Calculated properties

## a Si dangling bond (backed by three Si) with Sb in place of the Si near the interface of HfO2 on Si(001), 0.6 Å into the Si from interface 1, the upper (001) face of Si against HfO2
HISS results
remark: one site in one model; shallow levels aren't counted
stable charge state throughout the Si band gap: 0.00 e

## Si dangling bond (backed by two Si and one O) with Al in place of the Si near the interface of HfO2/SiO2 on Si(001), in the silicon layer, 0.5 Å away from interface 4 with SiO2, bottom (001) face
r2SCAN meta-GGA results
remark: one site in one model; shallow levels aren't counted
stable charge state throughout the Si band gap: 0.00 e